Simulation summary

O–O-preserving pathway for Ge–N cleavage by H2O2(aq) in a Ge(OH)3-NH2 cluster representing the oxidized surface of germanium nitride, 3 added explicit waters, c(etchant) = 1 mol/L, along the associative path by ωB97M-V/SMD//B3LYP-D4 (remark: this method missed its lab check) → overall free-energy barrier ΔG‡ (25 °C, largest climb from the reactants or any earlier minimum) 51.9 kJ mol⁻¹, log10 of the per-bond transition state theory rate in s⁻¹ at 25 °C in 1 M etchant 3.7, log10 of the dilute-limit bimolecular TST rate constant per bond in M⁻¹ s⁻¹ at 25 °C 3.7
the aqueous cleavage of the Ti-O bond of Ti(OH)2F-OTi(OH)3 (a cluster model of TiO2) by HF2⁻, 3 further explicit waters, etchant at 1 mol/L, an alternative to the lowest path found, a path on which the metal first binds the new group by ωB97M-V/SMD//B3LYP-D4 (remark: this method missed its lab check; the metal has fewer neighbors than in many solids, so may react far more easily than its film; the metal may hold too few waters; ωB97M-V's barriers on metals are below measured ones; forms with a further bridge, which can be much lower, were left out) → overall free-energy barrier ΔG‡ (25 °C, largest climb from the reactants or any earlier minimum) 66.0 kJ mol⁻¹
aqueous cleavage of the Si-O bond of Si(OH)3-OH by NH2OH (by its O), 3 added explicit waters, c(etchant) = 1 mol/L, along the associative path by ωB97M-V/SMD//B3LYP-D4 (remark: this method missed its lab check) → overall free-energy barrier ΔG‡ (25 °C, largest climb from the reactants or any earlier minimum) 75.1 kJ mol⁻¹, log10 of the per-bond transition state theory rate in s⁻¹ at 25 °C in 1 M etchant -0.4, log10 of the dilute-limit bimolecular TST rate constant per bond in M⁻¹ s⁻¹ at 25 °C -0.4
the aqueous cleavage of the Si-N bond of Si(NH2)F2-NH2 (a cluster model of silicon nitride) by HF, 3 further explicit waters, etchant at 1 mol/L, associative path by r²SCAN-D4/SMD//B3LYP-D4 (remark: this method missed its lab check; ωB97M-V's Si-N barriers are far below those from measured etch rates) → overall free-energy barrier ΔG‡ (25 °C, largest climb from the reactants or any earlier minimum) 54.1 kJ mol⁻¹, log10 of the per-bond transition state theory rate in s⁻¹ at 25 °C in 1 M etchant 3.3
the aqueous cleavage of the Si-C bond of Si(OH)3-CH3 (a cluster model of a low-k organosilicate) by acid hydrolysis with H3O⁺, 3 further explicit waters, etchant at 1 mol/L, an alternative to the lowest path found, direct path with no adduct by ωB97M-V/SMD//B3LYP-D4 (remark: this method missed its lab check; probably too high, as the hydronium must stay beside the bond) → overall free-energy barrier ΔG‡ (25 °C, largest climb from the reactants or any earlier minimum) 188.0 kJ mol⁻¹
the aqueous cleavage of the Ge-O bond of GeH(GeH3)2-OH (a cluster model of germanium) by HF, 3 further explicit waters, etchant at 1 mol/L, associative path by ωB97M-V/C-PCM//B3LYP-D4 (remark: this method missed its lab check) → overall free-energy barrier ΔG‡ (25 °C, largest climb from the reactants or any earlier minimum) 71.0 kJ mol⁻¹, log10 of the per-bond transition state theory rate in s⁻¹ at 25 °C in 1 M etchant 0.4
SiH2(NH2)–NHSiH3 + HF reaction in water (Si–N cleavage, cluster model of H-rich nitride or polysilazane), 3 added explicit waters, c(etchant) = 1 mol/L, along the associative path by ωB97M-V/SMD//B3LYP-D4 (remark: this method missed its lab check; probably overstates the barrier, as another protonated group would leave first; ωB97M-V's Si-N barriers are far below those from measured etch rates) → overall free-energy barrier ΔG‡ (25 °C, largest climb from the reactants or any earlier minimum) 65.0 kJ mol⁻¹, log10 of the per-bond transition state theory rate in s⁻¹ at 25 °C in 1 M etchant 1.4, log10 of the dilute-limit bimolecular TST rate constant per bond in M⁻¹ s⁻¹ at 25 °C 9.0
the aqueous cleavage of the Si-Cl bond of Si(OSiH3)2(OH)-Cl (a cluster model of SiO2 with leftover Cl) by HF, 3 further explicit waters, etchant at 1 mol/L, an alternative to the lowest path found, direct path with no adduct by ωB97M-V/SMD//B3LYP-D4 (remark: this method missed its lab check) → overall free-energy barrier ΔG‡ (25 °C, largest climb from the reactants or any earlier minimum) 48.9 kJ mol⁻¹